First-principles data

r2SCAN gives Er3GaS6 (Cmc21) an elastic modulus c11 of 151 GPa, an elastic modulus c12 of 38.3 GPa, an elastic modulus c13 of 44.9 GPa, an elastic modulus c22 of 123 GPa, an elastic modulus c23 of 36.1 GPa and an elastic modulus c33 of 150 GPa.

r2SCAN+rVV10 gives C14H11N5 (P-1) an elastic modulus c45 of -2.1 GPa, an elastic modulus c46 of -3.4 GPa and an elastic modulus c56 of 3.2 GPa.

r2SCAN gives Sc6Au5Ga (Cmmm) an elastic modulus c44 of 37.9 GPa, an elastic modulus c55 of 58.0 GPa and an elastic modulus c66 of 31.3 GPa.

r2SCAN+rVV10 gives ScSe3 (Cmcm) an elastic modulus c11 of 155 GPa, an elastic modulus c12 of 13.7 GPa, an elastic modulus c13 of 90.3 GPa, an elastic modulus c22 of 71.7 GPa, an elastic modulus c23 of 13.7 GPa and an elastic modulus c33 of 155 GPa.

r2SCAN gives MgPd14In (P4/mmm) an elastic modulus c11 of 247 GPa, an elastic modulus c12 of 108 GPa, an elastic modulus c13 of 152 GPa, an elastic modulus c33 of 202 GPa, an elastic modulus c44 of 74.4 GPa and an elastic modulus c66 of 27.5 GPa.

r2SCAN predicts that LaSc2Mg (Immm) has an elastic modulus c11 of 71.1 GPa, an elastic modulus c12 of 28.0 GPa, an elastic modulus c13 of 31.4 GPa, an elastic modulus c22 of 105 GPa, an elastic modulus c23 of -2.9 GPa and an elastic modulus c33 of 76.6 GPa.

r2SCAN predicts that Sc4CoNi (C2/c) (remark: elastically unstable) has an elastic modulus c44 of 12.0 GPa, an elastic modulus c55 of 27.7 GPa, an elastic modulus c66 of -2.8 GPa, an elastic modulus c15 of 7.1 GPa, an elastic modulus c25 of 7.3 GPa and an elastic modulus c35 of -6.0 GPa.

r2SCAN gives Hf4InN (P2/m) an elastic modulus c11 of 233 GPa, an elastic modulus c12 of 87.5 GPa, an elastic modulus c13 of 80.5 GPa, an elastic modulus c22 of 250 GPa, an elastic modulus c23 of 81.8 GPa and an elastic modulus c33 of 251 GPa.

r2SCAN+rVV10 gives BaAg2SiSe3S (P1) an elastic modulus c24 of -4.5 GPa, an elastic modulus c25 of 5.2 GPa, an elastic modulus c26 of -7.9 GPa, an elastic modulus c34 of -6.2 GPa, an elastic modulus c35 of 8.9 GPa and an elastic modulus c36 of -2.7 GPa.

r2SCAN predicts that CuO (I4/m) has an elastic modulus c11 of 113 GPa, an elastic modulus c12 of 60.3 GPa, an elastic modulus c13 of 79.4 GPa, an elastic modulus c33 of 343 GPa, an elastic modulus c44 of 57.1 GPa and an elastic modulus c66 of 29.6 GPa.

r2SCAN gives Sr2Y2Sn2O (I4/mmm) an elastic modulus c11 of 114 GPa, an elastic modulus c12 of 42.4 GPa, an elastic modulus c13 of 24.1 GPa, an elastic modulus c33 of 85.4 GPa, an elastic modulus c44 of 30.8 GPa and an elastic modulus c66 of 59.8 GPa.

r2SCAN predicts that CaMgVO4F (C2/c) (remark: elastically unstable) has an elastic modulus c46 of 24.3 GPa.

r2SCAN gives Mg2RuIrSn4 (Amm2) an elastic modulus c11 of 164 GPa, an elastic modulus c12 of 84.7 GPa, an elastic modulus c13 of 69.2 GPa, an elastic modulus c22 of 129 GPa, an elastic modulus c23 of 74.2 GPa and an elastic modulus c33 of 169 GPa.

r2SCAN+rVV10 predicts that AuSbSe3 (C2/m) has an elastic modulus c46 of -7.8 GPa.

r2SCAN gives Y3Ru2Ga4 (C2/m) an elastic modulus c11 of 110 GPa, an elastic modulus c12 of 88.5 GPa, an elastic modulus c13 of 61.4 GPa, an elastic modulus c22 of 165 GPa, an elastic modulus c23 of 57.7 GPa and an elastic modulus c33 of 171 GPa.

r2SCAN+rVV10 gives C19H17N (P21) an elastic modulus c46 of 0.7 GPa.

r2SCAN+rVV10 predicts that C12H14CuN4O5 (C2) has an elastic modulus c11 of 52.6 GPa, an elastic modulus c12 of 28.7 GPa, an elastic modulus c13 of 24.3 GPa, an elastic modulus c22 of 29.4 GPa, an elastic modulus c23 of 24.1 GPa and an elastic modulus c33 of 59.9 GPa.

r2SCAN+U gives Tl2Ni(SO4)2·6H2O (P21/c) an elastic modulus c46 of 0.5 GPa.

r2SCAN+rVV10 predicts that C12H8INO2 (Fdd2) has an elastic modulus c11 of 15.1 GPa, an elastic modulus c12 of 13.0 GPa, an elastic modulus c13 of 3.9 GPa, an elastic modulus c22 of 15.3 GPa, an elastic modulus c23 of 2.3 GPa and an elastic modulus c33 of 95.5 GPa.

r2SCAN predicts that Mn2Pd2Au3 (C2/m) has an elastic modulus c11 of 205 GPa, an elastic modulus c12 of 133 GPa, an elastic modulus c13 of 106 GPa, an elastic modulus c22 of 181 GPa, an elastic modulus c23 of 120 GPa and an elastic modulus c33 of 200 GPa.

r2SCAN gives Zr2RuSi2 (C2/m) an elastic modulus c11 of 292 GPa, an elastic modulus c12 of 139 GPa, an elastic modulus c13 of 74.7 GPa, an elastic modulus c22 of 250 GPa, an elastic modulus c23 of 115 GPa and an elastic modulus c33 of 324 GPa.

r2SCAN gives Ca3Ni2Zn9 (Immm) an elastic modulus c44 of 13.5 GPa, an elastic modulus c55 of 40.2 GPa and an elastic modulus c66 of 42.2 GPa.

r2SCAN gives IrAuSn4 (P4/mmm) an elastic modulus c11 of 131 GPa, an elastic modulus c12 of 89.4 GPa, an elastic modulus c13 of 75.5 GPa, an elastic modulus c33 of 125 GPa, an elastic modulus c44 of 25.3 GPa and an elastic modulus c66 of 29.4 GPa.

r2SCAN predicts that Ti4VSiSb2 (I4/mcm) has an elastic modulus c11 of 241 GPa, an elastic modulus c12 of 92.4 GPa, an elastic modulus c13 of 61.8 GPa, an elastic modulus c33 of 241 GPa, an elastic modulus c44 of 60.2 GPa and an elastic modulus c66 of 88.2 GPa.